DFT results

Crystal & Space group & System & Functional & Remark & Result \\
\hline
CdK$_4$AsP & R3m & - & r2SCAN+D3(BJ)-ATM & - & hole effective mass m$_h$* harmonically averaged over directions 2.179 m_e \\
NbTaSc$_2$O$_8$ & Cm & - & GGA-PBEsol & doubtful & hole effective mass m$_h$* harmonically averaged over directions 6.512 m_e \\
Sn$_2$TiS$_6$ & C2/m & two-dimensional crystal, 1 layer & r2SCAN+D3(BJ) & - & hole effective mass m$_h$* harmonically averaged over directions 0.340 m_e \\
Zn$_3$Cd$_2$MgO$_6$ & Cm & - & GGA-PBE & - & hole effective mass m$_h$* harmonically averaged over directions 0.400 m_e \\
Cu$_2$AuAgLa$_4$Se$_8$ & P2 & - & GGA-PBEsol & - & hole effective mass m$_h$* harmonically averaged over directions 0.848 m_e \\
Ga$_3$InSe$_2$S$_2$ & P3m1 & - & PBEsol+D3(BJ) & - & hole effective mass m$_h$* harmonically averaged over directions 0.265 m_e \\
Hg$_2$MgTe$_3$ & I$\bar{4}$m2 & - & r2SCAN+rVV10 & - & hole effective mass m$_h$* harmonically averaged over directions 0.124 m_e \\
Al$_4$PSbAs$_2$ & Pm & - & RPBE & doubtful & hole effective mass m$_h$* harmonically averaged over directions 0.375 m_e \\
Sn3Se2S4 & P-1 & - & GLLB-SC & - & hole effective mass m$_h$* harmonically averaged over directions 0.896 m_e \\
GaInO$_2$ & R3m & two-dimensional crystal, 2 layers & PBE+D3(BJ) & doubtful: the gap is so narrow that the bands may be inverted & hole effective mass m$_h$* harmonically averaged over directions 3.053 m_e \\
SnGeF$_4$ & C222$_1$ & - & GGA-PBE & - & hole effective mass m$_h$* harmonically averaged over directions 1.480 m_e; VRH shear modulus G 6.04 GPa; Young's modulus (Voigt–Reuss–Hill average) 14.41 GPa; maximum zone-centre vibrational frequency of the computational cell 469.3 cm⁻¹; mixing enthalpy with respect to P41212 SnF$_2$ and P41212 GeF$_2$ -0.334 meV per atom; isotropic Poisson ratio (VRH) 0.192 \\
Zn$_3$MgGe$_2$Si$_2$N$_8$ & P1 & - & GGA-PBE & - & hole effective mass m$_h$* harmonically averaged over directions 1.465 m_e; mixing enthalpy with respect to Pc Mg$_2$GeSiN$_4$ and Pc Zn$_2$GeSiN$_4$ 0.315 meV per atom \\
WCd$_3$N$_4$ & Pmn2$_1$ & - & DFT-LDA & doubtful & hole effective mass m$_h$* harmonically averaged over directions 1.303 m_e \\
Y$_2$SiGeO$_7$ & Cm & - & vdW-DF-cx & - & hole effective mass m$_h$* harmonically averaged over directions 2.977 m_e \\
NaK$_2$N$_9$ & C2/m & - & GGA-PBEsol & - & hole effective mass m$_h$* harmonically averaged over directions 2.361 m_e; VRH shear modulus G 4.83 GPa; Young's modulus (Voigt–Reuss–Hill average) 13.41 GPa; maximum zone-centre vibrational frequency of the computational cell 2218 cm⁻¹; mixing enthalpy with respect to C2/m NaN$_3$ and C2/m KN$_3$ 4.805 meV per atom; isotropic Poisson ratio (VRH) 0.389 \\
Cs3RbF4 & Pm-3m & - & AM05 & - & hole effective mass m$_h$* harmonically averaged over directions 1.754 m_e \\